Simulation summary

Calculations on tetragonal KNaTaWO₆ (#100) with r²SCAN yield an unscreened plasma frequency ωp from the r²SCAN functional of 3.86 eV, a ρ(300 K) for 8 nm × 8 nm wire from r2SCAN of 37.0 μΩ·cm, a r2SCAN electron-phonon resistivity at 77 K in the Ziman approximation of 1.52 μΩ·cm, a τ_Drude (300 K, r2SCAN) of 16.9 fs, a temperature coefficient of resistivity (TCR) due to electron-phonon scattering at room temperature, calculated with r2SCAN of 0.475 % per K and a ρ_max/ρ_min over crystal directions in r2SCAN of 1.19.

Calculations on orthorhombic BeZn₂GeP₂Se₂ (#26) (temperature: 300) with Boltzmann equation in PET-MAD, on a structure that the potential relaxed and DFT didn't yield an off-diagonal share of the lattice thermal conductivity at room temperature in an MLIP-based BTE calculation of 0.66 %, a MLIP-BTE ratio of four-phonon to total scattering for heat-conducting modes at room temperature of 7.1 %, a phonon mean free path at 50% cumulative lattice thermal conductivity at room temperature (BTE, machine-learning potential) of 208.3 nm, a lattice contribution to the a-axis thermal conductivity at room temperature (MLFF + BTE) of 24.99 W m-1 K-1, a lattice thermal conductivity along the b axis at room temperature from the Boltzmann transport equation with a machine-learning potential of 16.93 W m-1 K-1 and a κL along c at room temperature (MLIP-BTE) of 22.79 W m-1 K-1.

Calculations on Cd2AsI (Pmn21) with r2SCAN+rVV10 with independent particles and HSE06's gap, at long wavelengths yield a Δn(ω→0) in the IPA of 0.484 and a n(0) (IPA) of 2.84.

Calculations on AuIn3Te5 (P1) with r2SCAN+rVV10 yield a max. principal κL (300 K, BTE, r2SCAN) of 0.52 W m-1 K-1.

With r²SCAN, we obtain for cubic AlTi₂O₄ (#227) a calculated bandgap of 0.00 eV.

Calculations on monoclinic PrBiHf₂O₇ (#9) with r²SCAN yield a formation enthalpy of -3.22 eV per atom.

Calculations on a (121)-oriented surface of tetragonal PdPtSe₂ (#84) with r²SCAN yield a VBM depth below vacuum of 5.49 eV.

Calculations on Ge31Si (R-3m) with r²SCAN yield a calculated bandgap of 0.44 eV.